Computed values

Formula, Symmetry, System, Method, Remark, Net p spin on the atom (in its PAW sphere) [electrons]
m-ZrO2, -, "F substitutional on O paired with a Sr substitutional on Zr, charge 0, spin 1/2, on the O site with 3 Zr at a mean 2.09 Å, about C1 symmetry, nucleus: O with 1 O at 2.09 Å and 4 Zr at 2.21 to 2.44 Å, 2.09 Å from the atom with the most spin", HSE06, this charge is never the stable one, 0.355
rutile TiO2, P42/mnm, "Ni substitutional on Ti, charge +1, spin 1/2, about C1 symmetry, nucleus: O with 1 Ni at 1.88 Å and 2 Ti at 1.90 to 2.10 Å, 2.6 Å from the atom with the most spin", HSE06, this charge is never the stable one; the ground state is unsure, 0.026
alpha-Al2O3, R-3c, "Mg on Al's site next to N on O's site, charge -1, spin 1/2, about C1 symmetry, nucleus: N with 3 Al at 1.86 to 1.96 Å and 1 Mg at 2.18 Å, part of the defect and with the most spin", HSE06, -, 0.536
zircon-type HfSiO4, -, "La substitutional on Hf paired with an interstitial H atom, charge -1, spin 1/2, about C1 symmetry, nucleus: O with 1 Si at 1.64 Å and 2 Hf at 2.12 to 2.27 Å, 2.09 Å from the atom with the most spin", HSE06, this charge is never the stable one, 0.049
zinc oxide ZnO, -, "Ag substitutional on Zn paired with a Si substitutional on Zn, charge +2, spin 1/2, about C1 symmetry, nucleus: O with 3 Zn at 1.95 to 1.98 Å and 1 Ag at 2.06 Å, 2.06 Å from the atom with the most spin", HSE06, -, 0.132
aluminum nitride AlN, -, "Be substitutional on Al paired with a Ca substitutional on Al, charge -1, spin 1/2, about C1 symmetry, nucleus: N with 1 Be at 1.80 Å and 3 Al at 1.88 to 1.89 Å, 2.62 Å from the atom with the most spin", HSE06, -, 0.079
gallium nitride GaN, -, "S substitutional on N paired with a Ga vacancy defect, charge -1, spin 1/2, about C1 symmetry, nucleus: N with 3 Ga at 1.93 to 1.94 Å, with the most spin", HSE06, -, 0.548
bixbyite In2O3, Ia-3, "Os on In's site, charge +1, spin 1, on the In site with 6 O at a mean 2.18 Å, about Ci symmetry, nucleus: O with 1 Os at 1.99 Å and 3 In at 2.22 to 2.29 Å, 1.99 Å from the atom with the most spin, mean of 2 alike", HSE06, -, 0.052
sinoite (Si2N2O), -, "N-on-O antisite paired with an O-on-N antisite, charge +1, spin 1/2, about C1 symmetry, nucleus: N with 3 Si at 1.72 Å, 2.68 Å from the atom with the most spin", HSE06, -, 0.041
β-Ga2O3, C2/m, "Be substitutional on Ga, charge +1, spin 1, on the Ga site with 4 O at a mean 1.84 Å, about C1 symmetry, nucleus: O with 3 Ga at 1.87 to 1.99 Å, 4.65 Å from the atom with the most spin", HSE06, "a lower, rearranged state exists", 0.186
alpha-quartz SiO2, P3221, "As substitutional on Si paired with a Hf substitutional on Si, charge 0, spin 1/2, about C1 symmetry, nucleus: O with 1 Si at 1.63 Å and 1 As at 1.75 Å, 1.75 Å from the atom with the most spin", HSE06, this charge is never the stable one, 0.043
ordered Hf0.5Zr0.5O2, Pc, "Ga substitutional on Hf paired with a N substitutional on O, polar orthorhombic phase, Hf and Zr in alternate (001) planes, charge -1, spin 1/2, on the O site with 2 Hf and 1 Zr at a mean 2.11 Å, about C1 symmetry, nucleus: O with 1 Hf at 2.03 Å and 2 Zr at 2.03 to 2.13 Å, 2.91 Å from the atom with the most spin", HSE06, this charge is never the stable one, 0.012
cubic Y2O3, -, "Fe substitutional on Y, charge -1, spin 2, on the Y site with 6 O at a mean 2.28 Å, about Ci symmetry, nucleus: O with 3 Y at 2.22 to 2.28 Å and 1 Fe at 2.30 Å, 2.3 Å from the atom with the most spin, mean of 4 alike", HSE06, -, 0.023
hexagonal La2O3, -, "Zn substitutional on La, charge -2, spin 1/2, about Cs symmetry, nucleus: O with 1 Zn at 2.14 Å and 3 La at 2.40 to 2.43 Å, 2.14 Å from the atom with the most spin, mean of 3 alike", HSE06, this charge is never the stable one, 0.030
baddeleyite-type HfO2, -, "Ca substitutional on Hf paired with a Zr substitutional on Hf, charge -1, spin 1/2, about C1 symmetry, nucleus: O with 1 O at 2.13 Å and 4 Hf at 2.21 to 2.34 Å, 2.13 Å from the atom with the most spin", HSE06, this charge is never the stable one, 0.299
tetragonal SrTiO3, -, "Tc substitutional on Ti, charge +1, spin 1, about C1 symmetry, nucleus: O with 1 Tc at 1.97 Å, 1 Ti at 1.99 Å and 2 Sr at 2.69 to 2.70 Å, 1.97 Å from the atom with the most spin", HSE06, some of the distortion may be the host's own, 0.070
h-BN, -, "Mg substitutional on B paired with a Mg substitutional on B, at the measured lattice, charge -1, spin 1/2, about C1 symmetry, nucleus: N with 2 B at 1.40 to 1.41 Å and 1 Mg at 1.97 Å, 2.66 Å from the atom with the most spin", HSE06, this charge is never the stable one, 0.052
β-Si3N4, P63/m, "Ir on Si's site, charge -2, spin 1/2, about C1 symmetry, nucleus: N with 2 Si at 1.64 Å and 1 Ir at 2.14 Å, 2.14 Å from the atom with the most spin", HSE06, the ground state is unsure, 0.063
hexagonal GeO2, -, "Hf substitutional on Ge paired with an interstitial H atom, charge 0, spin 1/2, about C1 symmetry, nucleus: O with 2 Ge at 1.73 to 1.76 Å, 1.76 Å from the atom with the most spin", HSE06, this charge is never the stable one, 0.042
ZrSiO4, I41/amd, "F on O's site next to La on Zr's site, charge +1, spin 1/2, about C1 symmetry, nucleus: O with 1 Si at 1.65 Å and 1 Zr at 2.11 Å, with the most spin", HSE06, the defect's images may have set the spin's place, 0.471
magnesium oxide MgO, -, "F substitutional on O paired with a Mg vacancy defect, charge +1, spin 1, about Cs symmetry, nucleus: O with 5 Mg at 2.13 to 2.24 Å, 2.96 Å from the atom with the most spin", HSE06, "HSE06, which gave the structure, may spread the hole too far", 0.594